When the band of the Si-O stretch of O bonded to Mo and Si (mixed with the Mo-O stretch of O bonded to Mo and Si; one mode per cell) at the reacting site after the step O-MoCl4* + H2O → O-MoCl3(OH)* + HCl (earlier: MoCl5 binds at O-H and loses Cl as HCl) on Q³ α-cristobalite SiO2(101) surface (4.9 SiOH nm⁻²) (simulation cell of 1.6 nm²) is calculated with rev-vdW-DF2 (remark: the product may have lower forms), the mean length of the stretching bonds is 1.678 Å.
We ran hybrid DFT (HSE06) on La(Hf)-Li(i) in monoclinic hafnium oxide (charge +2, spin 1, about C1 symmetry, nucleus: O with 1 O at 2.10 Å and 4 Hf at 2.17 to 2.49 Å, 4.81 Å from the atom with the most spin) and found that its net p spin on the atom (in its PAW sphere) is 0.397 electrons.